Formula & Symmetry & Method & Result \\
\hline
AgRuO$_{3}$ & #148 & r²SCAN + spin-orbit coupling & magnetic anisotropy energy density 2.55 MJ/m³; magnetic anisotropy energy (MAE) 1.0 meV per magnetic atom \\
Ti$_{2}$TaGe$_{2}$ & #127 & DFT-r2SCAN & magnitude of the Ta quadrupole coupling constant 207 MHz; Ta NQR frequency ν$_{NQR}$ (highest line) 44.4 MHz; principal EFG component V$_{zz}$ at the Ge site -6.35 ×10²¹ V/m²; Ge-site field-gradient asymmetry parameter 0.86; magnitude of the Ge quadrupole coupling constant 30.1 MHz; Ge NQR frequency ν$_{NQR}$ (highest line) 4.70 MHz \\
Ni$_{3}$CrSe$_{2}$S$_{2}$ & #35 & DFT-r2SCAN & C44 13.2 GPa; C55 14.3 GPa; C66 36.6 GPa \\
RhCl₄F₆ & P2₁/c & r²SCAN+rVV10 & energy above hull (E$_{hull}$) 0.0 meV atom⁻¹; cohesive energy per atom 2.54 eV atom⁻¹; calculated density 3.24 g/cm3 \\
CsK$_{3}$ZnBi$_{2}$ & #194 & DFT-HSE06 & theoretical minimum direct band gap 1.08 eV; theoretical E$_{g}$ (with SOC) 0.61 eV; theoretical direct gap E$_{g}$,dir with spin-orbit coupling included 0.61 eV \\
Zr2GaC & R3m & DFT-r2SCAN & g(E$_{F}$) 0.28 per eV per atom \\
InAlF$_{6}$ & #12 & r²SCAN+rVV10 & effective density of states in the valence band at 300 K 9.8e+20 cm^-3; energy offset between the first and second valence bands 0.00 eV \\
V$_{6}$CrGe & #38 & DFT-r2SCAN & resistivity × MFP, worst axis 16.2 ×10⁻¹⁶ Ω m² \\